Calculated properties

According to PBEsol ΔSCF on r²SCAN+rVV10 geometries, a surface W atom (bonded to 10 W, and to Ru of the adsorbate; level with the adsorbate-free surface's top heavy atom; one of 4 alike) beside the adsorbed product of the step RuCp2 → Ru(C5H5)* + C5H5* on bare W(110) (coverage 0.88 per nm²) (remark: its lab check passed, but had no case like this; the product may have lower forms) has a core-level W 4f7/2 binding energy (from the Fermi level, calibrated to one measured line) of 31.20 eV and a core-level W 4f7/2 binding-energy shift (relative to the substrate's own line) of -0.19 eV.